DFT results

With HISS, we obtain for N_O in a-InGaZnO<sub>4</sub> (cooling rate 3 K/ps) (host O site with Zn/Ga/In/In neighbours originally at 1.96/2.02/2.19/2.26 Å) (remark: a learned potential made the glass; not checked against measurements, and a related check on crystals missed; one site in one model) an energy of reaction of ½N<sub>2</sub> with the oxygen vacancy of charge 0 to give a filled site of charge -1 (Fermi level at the bottom of the conduction band, negative if energetically favourable) of -1.20 eV and an energy of reaction of ½N<sub>2</sub> with the oxygen vacancy of charge +2 to give a filled site of charge -1 (Fermi level at the bottom of the conduction band, negative if energetically favourable) of -1.14 eV. With DD-PBE0, we obtain for nitrogen incorporated in place of oxygen in an amorphous In-Zn-O network (In-to-Zn ratio of 5 to 1) (O site originally coordinated by three In atoms at 2.04, 2.07 and 2.11 Å) (remark: a learned potential made the glass; not checked against measurements, and a related check on crystals missed; one site in one model) an energy of reaction of ½N<sub>2</sub> with the oxygen vacancy of charge 0 to give a filled site of charge -1 (Fermi level at the bottom of the conduction band, negative if energetically favourable) of 1.62 eV and an energy of reaction of ½N<sub>2</sub> with the oxygen vacancy of charge +2 to give a filled site of charge -1 (Fermi level at the bottom of the conduction band, negative if energetically favourable) of 1.26 eV.